{"formula": "Sn2Zn2Sr3", "sg": "#12", "xc": "HSE", "electronic density of states near the Fermi level (within about 0.4 eV) [states/eV per atom]": 0.357}
{"formula": "NiIrGe2Si2", "sg": "#166", "xc": "vdW-DF3-opt1", "electronic density of states near the Fermi level (within about 0.4 eV) [states/eV per atom]": 0.329}
{"formula": "Y7Au2Te2", "sg": "Imm2", "xc": "GGA-PBEsol", "electronic density of states near the Fermi level (within about 0.4 eV) [states/eV per atom]": 0.961}
{"formula": "Al9YCa2", "sg": "#166", "case": "neutral aluminum vacancy defect (v_Al) (site 1 of 3), 48 atoms/cell", "xc": "GGA-PBEsol", "electronic density of states near the Fermi level (within about 0.4 eV) [states/eV per atom]": 0.435}
{"formula": "InZnPd4Sc2", "sg": "#166", "xc": "GAM", "electronic density of states near the Fermi level (within about 0.4 eV) [states/eV per atom]": 0.589}
{"formula": "Ba5Ag", "sg": "P4/mmm", "case": "Pt substituting for Ag, 1 in 4", "xc": "vdW-DF-C09", "electronic density of states near the Fermi level (within about 0.4 eV) [states/eV per atom]": 1.126}
{"formula": "Cr2Ba3O8", "sg": "#166", "case": "substitutional calcium on the barium site (Ca_Ba) (6-fold site), on 1 of 6 sublattice sites", "xc": "HSE", "remark": "doubtful: the cells may differ in a second way, such as a distortion that only some of them made, so their differences needn't come from the stated change", "electronic density of states near the Fermi level (within about 0.4 eV) [states/eV per atom]": 0.000}
{"formula": "Y4AuAsSe2", "sg": "P2/m", "xc": "r²SCAN", "electronic density of states near the Fermi level (within about 0.4 eV) [states/eV per atom]": 0.532}